HSE06 predicts that a Si vacancy near the interface of Al2O3 on Si(001) (4.6 Å into the Si from interface 2, the lower (001) face of Si against Al2O3, at a site bonded to 4 Si) (remark: one site in one model) has a net spin moment (charge state -1) of 1 μB, a shortest distance across the vacancy, Si-Si (charge state -1) of 2.60 Å and a largest Hirshfeld spin of one atom, on Si (charge state -1) of 0.41 μB.
scalar-relativistic r2SCAN gives an isolated pair of neutral Os and Ir atoms (lowest electronic state found, spin-unrestricted) a net number of unpaired spins (0.45 Å apart) of 1, a net number of unpaired spins (0.5 Å apart) of 3, a net number of unpaired spins (0.6 Å apart) of 3, a net number of unpaired spins (0.7 Å apart) of 5, a net number of unpaired spins (0.8 Å apart) of 5 and a net number of unpaired spins (0.9 Å apart) of 5.
HISS gives Fe interstitial near the Si4O5N2–Si(001) interface (0.2 Å into the Si from interface 2, bonded to 1 N + 4 Si at charge +2, bonded to 1 N + 5 Si at charge -1) (remark: one site in one model; includes a wider rearrangement of the stack; not converged with the cell's size) an effective correlation energy U (charge +1) of 2.64 eV and an effective correlation energy U (charge 0) of 0.91 eV.
r2SCAN+rVV10 predicts that one Ar atom in vitreous Sc2O3 (at one cell's bottleneck, in a ring of 4 Sc and 4 O atoms, centred 1.98 Å from the nearest atom of the undisturbed glass, closest contact Ar to O 2.38 Å) (remark: not checked against measurements; a learned potential made the glass; bonds of the glass change; a lower path may be missing) has a barrier to permeation (highest point of the easiest path through the glass, relative to the free gas) of 5.23 eV, a barrier to diffusion (highest point of the easiest path through the glass, relative to the lowest site) of 3.29 eV and a zero-point correction to the barrier to permeation of 0.04 eV.
DD-PBE0 on HSE06 geometries predicts that Mn on Ga's site next to a vacancy of Ga in wurtzite GaN in P63mc (charge -3, spin 2, about Cs symmetry, nucleus: Ga with 4 N at 1.92 to 1.96 Å, 3.19 Å from the atom with the most spin, mean of 2 alike) (remark: may be spin-contaminated; the isotropic part lacks core polarization) has an isotropic ⁶⁹Ga hyperfine coupling a of 9.59 MHz and an axial ⁶⁹Ga hyperfine coupling b (A∥ = a + 2b) of 0.67 MHz.
rev-vdW-DF2 gives Hf(HCl)Cp2NCl adsorbed on Hf/N-terminated HfN(100) (remark: some starts fell apart, so it may be short-lived) a shortest bond from adsorbate Hf to surface Hf of 3.62 Å, a shortest bond from adsorbate C to surface Hf of 2.65 Å, a shortest bond from adsorbate Cl to surface Hf of 2.72 Å, a shortest bond from adsorbate N to surface Hf of 1.97 Å, a longest C-C bond length within the adsorbate of 1.44 Å and a longest Hf-C bond length within the adsorbate of 2.80 Å.
r2SCAN with semicore states predicts that a Ga atom (bonded to 4 O at 1.82 to 1.87 Å) in amorphous multicomponent oxide with In, Ga and Zn cations in a mole ratio of 1:3:6 (pristine structure from quench run 6) (remark: such values missed their lab check; a learned potential made the glass) has a quadrupole coupling C_Q of ⁷¹Ga of 10.9 MHz.
r2SCAN gives an O atom (bonded to 3 Ga; 3.28 Å from the defect) at interstitial H (charge -1; as a hydroxyl; nearest metals Ga at 2.4 Å, Ga at 2.4 Å, In at 2.8 Å, Ga at 2.9 Å and Ga at 3.0 Å) in amorphous In-Ga-Zn oxide (In:Ga:Zn = 1:2:1) (remark: such values missed their lab check; a learned potential made the glass; it may ionize in a larger cell; metals trap two of the electrons, and in HSE06 such forms are almost never as stable as charge +1; includes a lasting rearrangement of the glass) a quadrupole coupling C_Q of ¹⁷O of 5.50 MHz and a field-gradient asymmetry η of 0.72.
LAK on r2SCAN geometries predicts that a Zn atom (bonded to 3 O; to 4 O without the defect; 1.78 Å from the defect) at an O vacancy holding one H (charge -1; as H on metal; the missing O was bonded to 2 In and 2 Zn; nearest metals Zn at 1.8 Å, In at 1.9 Å, In at 1.9 Å, Zn at 2.5 Å and Zn at 3.1 Å) in amorphous In-Ga-Zn oxide (In:Ga:Zn = 5:1:6) (remark: such values missed their lab check; a learned potential made the glass; the structure isn't a minimum in HSE06; metals trap two of the electrons, and in HSE06 such forms are almost never as stable as charge +1) has a quadrupole coupling C_Q of ⁶⁷Zn of -9.7 MHz.
TASK on r2SCAN+rVV10 geometries gives a shorted capacitor of wurtzite Al0.67Sc0.33N (0001) on Ti-ended TiN(111) and under W(110) (8 cation planes thick, ordered alloy with zigzag chains of the rarer cation, rock-salt TiN and bcc W strained to fit the film, abrupt single-domain model) (remark: not checked against measurements; the bottom electrode is strained by up to 5.6%) a difference between the polarities in the two interfaces' mean electron barrier (polarized up minus down) of -0.37 eV.
DD-PBE0 on HSE06 geometries predicts that C on O's site next to Mg on Hf's site in monoclinic HfO2 in P21/c (charge +1, spin 1/2, on the O site with 3 Hf at a mean 2.08 Å, about C1 symmetry, nucleus: C with 2 O at 1.41 to 1.43 Å, 1 Mg at 2.16 Å and 2 Hf at 2.40 to 2.66 Å, part of the defect and with the most spin) has an isotropic ¹³C hyperfine coupling a of 84.0 MHz, an axial ¹³C hyperfine coupling b (A∥ = a + 2b) of 67.5 MHz and a net spin on the atom (in its Voronoi cell) of 0.594 electrons.
harmonic transition-state theory on optB88-vdW//rev-vdW-DF2 gives Pt(111): cyclo[CH2CH2CH2CH2CH2CH]* → cyclo[CH2CH2CH2CH2CHCH]* + H* (remark: the same calculation in rev-vdW-DF2 missed its lab check on barriers) a log10 of the forward rate constant in s⁻¹ (200 °C) of 4.3, a log10 of the forward rate constant in s⁻¹ (300 °C) of 5.8, a log10 of the forward rate constant in s⁻¹ (400 °C) of 6.9 and a log10 of the backward rate constant in s⁻¹ (300 °C, per site at unit coverages) of 4.4.
PBEsol predicts that monolayer MoS2 with an adsorbed Re_5 cluster (adsorption only, no surface reaction) (remark: the same calculation in r2SCAN+rVV10 missed its lab check; the program warned about an electronic state) has an energy of the heaped or upright form less the flat-lying form of -2.88 eV.
r2SCAN+rVV10 gives one Ne atom on free-standing monolayer h-BN with a 16-atom hole (four rings, fused as in pyrene) whose 10 rim atoms each carry one H (the relaxed defect's two sides differ, and one is called the upper, in its physisorption well on the way in from above) a height above the sheet's mid-plane of -0.19 Å, a lateral distance from the defect's centre of 1.00 Å, a Bader charge of Ne of -0.01 e, a shortest distance from the guest Ne to the sheet's H of 2.67 Å, a largest displacement of an atom of the sheet of 0.04 Å and a net spin moment of 0.00 μB.
PBEsol on HSE06 geometries predicts that a vacancy–Bi defect pair (v(Ge)–Bi(Ge)) in Ge (at the measured lattice, charge 0, spin 1/2, about Cs symmetry, nucleus: Bi with 3 Ge at 2.76 to 2.77 Å, part of the defect, 3.28 Å from the atom with the most spin) (remark: probably depends on the cell's size; sensitive to the k-mesh; rough, as it's sensitive to the k-mesh; the isotropic part lacks core polarization) has an isotropic ²⁰⁹Bi hyperfine coupling a of -8.38 MHz and an axial ²⁰⁹Bi hyperfine coupling b (A∥ = a + 2b) of 1.35 MHz.
CCSD(T)//ωB97X-D3(BJ) gives the gas-phase ion-pair formation e⁻ + Ni(MeCp)H → Ni(MeCp)⁺ + H⁻ + e⁻ (remark: not checked against measurements; a ground state's spin is unsure) a thermochemical threshold energy at 0 K of 8.83 eV.
RPBE on r2SCAN geometries predicts that vacancy-mediated Si diffusion in ScAl in Pm-3m (Si substituting for Sc together with an Sc vacancy as the initial state, whose lowest-energy solute-vacancy complex places Si on an Al site) (remark: not checked against measurements; may not be converged with the cell's size; the host rearranges differently round the pair and the lone vacancy) has a solute-vacancy binding energy (positive if they attract) of 0.34 eV.
harmonic transition-state theory on rev-vdW-DF2 gives the Langmuir–Hinshelwood step IrF6* + B* → IrF5* + BF* on the (111) surface of Ir precovered with 21.3 B per nm² (1.03 nm² surface supercell) (remark: this method missed its lab check on clean surfaces' barriers; the surface itself rearranges; an adsorbed state may be short-lived; the search may have missed a lower arrangement of the layer; the barrier may be too low, as DFT didn't follow the whole path; only an estimate, as no saddle converged; may be too fast, as any rise to the separated fragments isn't counted) a log10 of the forward rate constant in s⁻¹ (200 °C, per site at unit coverages) of 1.3, a log10 of the forward rate constant in s⁻¹ (300 °C, per site at unit coverages) of 3.2 and a log10 of the forward rate constant in s⁻¹ (400 °C, per site at unit coverages) of 4.5.
r2SCAN predicts that an In atom (bonded to 6 O; 3.66 Å from the defect) at interstitial H (charge -1; as a hydroxyl; nearest metals Ga at 2.5 Å, In at 2.7 Å, In at 2.8 Å, In at 3.0 Å and Ga at 3.0 Å) in amorphous multicomponent oxide with In, Ga and Zn cations in a mole ratio of 2:3:1 (remark: not checked against measurements; a learned potential made the glass; it may ionize in a larger cell; metals trap two of the electrons, and in HSE06 such forms are almost never as stable as charge +1; without the cell's charged background, about 0.2 eV higher per unit of positive charge; with the core hole its sign may differ) has an initial-state In 1s binding-energy shift (relative to its element's mean in the defect-free film) of 0.12 eV and an initial-state In 1s binding-energy shift (relative to the same atom without the defect) of 0.04 eV.
r2SCAN gives a Ga atom (bonded to 5 O; 3.49 Å from the defect) at an O vacancy holding two H (charge +2; as one H on metal and a hydroxyl; the missing O was bonded to 3 Ga and 1 Zn; nearest metals Ga at 1.8 Å, Ga at 2.0 Å, Ga at 2.4 Å, Zn at 2.7 Å and Ga at 3.5 Å) in amorphous multicomponent oxide with In, Ga and Zn cations in a mole ratio of 1:4:1 (remark: not checked against measurements; a learned potential made the glass; without the cell's charged background, about 0.2 eV higher per unit of positive charge; with the core hole its sign may differ) an initial-state Ga 1s binding-energy shift (relative to its element's mean in the defect-free film) of -0.20 eV and an initial-state Ga 1s binding-energy shift (relative to the same atom without the defect) of 0.06 eV.
DD-RSH-CAM predicts that Hf on Al's site in Al2SbAs in P-4m2 (an ordered alloy) (remark: spin-orbit coupling matters here, and is left out; less sure for a partly filled d or f shell; this method missed its lab check) has a transition level above valence band (+1/0) of 1.18 eV and a transition level below conduction band (+1/0) of 0.25 eV.
r2SCAN-D4/SMD//B3LYP-D4 predicts that the acid hydrolysis of the Ge-H bond of GeH(SiH3)2-H (a cluster model of SiGe) with H3O⁺ in aqueous solution (microsolvated by 3 additional H2O, c(etchant) = 1 mol/L, direct path without an adduct) (remark: this method missed its lab check; the change with temperature is unreliable; ωB97M-V's barriers for Ge and SiGe are far above those from measured etch rates) has a log10 of the Eyring rate per bond in s⁻¹ (80 °C, 1 mol/L of etchant) of -9.0 and a log10 of the Eyring rate per bond in s⁻¹ (160 °C, 1 mol/L of etchant) of -6.6.
RPBE gives a Si dangling bond (backed by one Ge, one O and one Si) near the interface of HfO2/SiO2 on Si0.5Ge0.5(001) strained to Si (0.7 Å into the Si0.5Ge0.5 from interface 1, the upper (001) face of Si0.5Ge0.5 against SiO2, total charge 0, reaction: Si-H → H in one of that atom's back bonds) (remark: one path at one site in one model; the same calculation in HSE06 missed its lab check) a forward barrier of 1.98 eV.
r2SCAN+rVV10 predicts that the band of the scissor of GeH2 bonded to two Ge (one mode per cell) at the reacting site after the step Ge2H6(g) → Ge2H5* + H* (at the two atoms of one dimer (bare Si and bare Ge)) on H/Si(001)-(2×1) (fully covered apart from the reacting sites) (2.4 nm² supercell) (remark: not checked against measurements; the product may have lower forms) has an infrared intensity (per cell, field normal to the surface) of 25 km/mol.
RPBE on r2SCAN+rVV10 geometries predicts that wurtzite AlN(0001) sandwiched between short-circuited Ru(0001) electrodes (8 cation planes thick, hcp Ru strained to fit the film, abrupt single-domain model, with 1/3 N added for each outermost cation at its top interface, polarized toward the top interface) (remark: not checked against measurements; includes any change in the interface's reconstruction) has an energy change from the stoichiometric interface (relative to N2 at 0 K, uncorrected) of -0.37 eV per N added.
HSE06 predicts that Nb on Zr's site next to Sc on Zr's site in monoclinic ZrO2 in P21/c (in its lowest form at each charge) (remark: the supercell may bias an open shell's anisotropy; not checked against measurements) has a lowest principal value of the elastic dipole (positive if it expands the crystal) (charge -1, Fermi level at the valence band top) of -5.5 eV, a middle principal value of the elastic dipole (positive if it expands the crystal) (charge -1, Fermi level at the valence band top) of -4.4 eV and a highest principal value of the elastic dipole (positive if it expands the crystal) (charge -1, Fermi level at the valence band top) of -0.2 eV.
r2SCAN predicts that an O atom (bonded to 2 In and 2 Zn; 2.56 Å from the defect) at an O vacancy holding one H (charge -1; as H on metal; the missing O was bonded to 1 In and 3 Zn; nearest metals In at 1.5 Å, Zn at 1.8 Å, Zn at 1.9 Å, Zn at 2.2 Å and In at 3.3 Å) in a-In-Zn-O (cation ratio In:Zn = 1:3) (remark: such values missed their lab check; a learned potential made the glass; it may ionize in a larger cell; metals trap two of the electrons, and in HSE06 such forms are almost never as stable as charge +1) has a quadrupole coupling C_Q of ¹⁷O of -1.72 MHz and a field-gradient asymmetry η of 0.29.
PBEsol on HSE06 geometries gives an N vacancy (charge -1; 2.2 Å into the amorphous Si3N4 from the interface; nearest its centre are Si at 1.1 Å, Si at 1.6 Å and Si at 2.1 Å) in a stack of Si(111)–Si3N4 interface (remark: atoms' shifts narrowly missed their lab check; one small model of the interface) an initial-state Si 2p binding-energy shift caused by the defect (one atom 1.1 Å from the defect's centre) of -0.58 eV, an initial-state Si 2p binding-energy shift caused by the defect (one atom 1.6 Å from the defect's centre) of -0.37 eV, an initial-state Si 2p binding-energy shift caused by the defect (one atom 2.1 Å from the defect's centre) of -0.55 eV, an initial-state N 1s binding-energy shift caused by the defect (one atom 2.4 Å from the defect's centre) of -0.11 eV, an initial-state N 1s binding-energy shift caused by the defect (one atom 2.6 Å from the defect's centre) of -0.26 eV and an initial-state N 1s binding-energy shift caused by the defect (one atom 2.7 Å from the defect's centre, the 3rd highest in value of 3 sorts there) of -0.30 eV.
r2SCAN on HSE06 geometries gives La incorporated on the Hf sublattice in HfSiO4 in I41/amd (charge 0, spin 1/2, about C1 symmetry, nucleus: O with 1 Si at 1.64 Å and 2 Hf at 2.12 to 2.27 Å, 2.7 Å from the atom with the most spin) (remark: the defect's images may have set the spin's place; in a test radical the isotropic part was over 25% off the all-electron value) an isotropic ¹⁷O hyperfine coupling a of -5.68 MHz and an axial ¹⁷O hyperfine coupling b (A∥ = a + 2b) of -2.43 MHz.
HSE06 on r2SCAN+rVV10 geometries predicts that monoclinic P21/c HfO2 doped with 12.5% Ti on the cation sites (coherent with the (001) plane of the polar phase at +2% biaxial strain, in its own most stable orientation, one SQS supercell (Hf28Ti4O64)) (remark: not checked against measurements) has a calculated band gap (counting any defect levels) of 4.58 eV.
B2GP-PLYP-D3(BJ)//ωB97X-D3(BJ) gives the gas-phase dissociative ionization e⁻ + ScCl3(PMe3) → ScCl2(PMe3)⁺ + Cl + 2 e⁻ (remark: not checked against measurements) a thermochemical threshold energy at 0 K of 11.22 eV.
one-shot HSE06 on r2SCAN+rVV10 orbitals and geometries gives an unsupported 6-cation-layer (001) slab cleaved from ferroelectric o-ZrO2 (Pca21) (polar axis along c, 1×2 supercell (53 Å²) with 2 OH⁻ adsorbed on the positive surface and 2 H⁺ on the negative surface, 1 Ca substituting for Zr and 1 oxygen vacancy, dopants in the outermost cation layer of the positive polar surface) (remark: not checked against measurements; the doped film is only metastable; sensitive to the arrangement of H; the k-mesh can miss a band edge) an ionisation energy (polarization's positive face) of 7.99 eV, an ionisation energy (polarization's negative face) of 6.23 eV, an electron affinity (polarization's positive face) of 3.05 eV, an electron affinity (polarization's negative face) of 1.30 eV and a calculated band gap (counting any surface states) of 4.93 eV.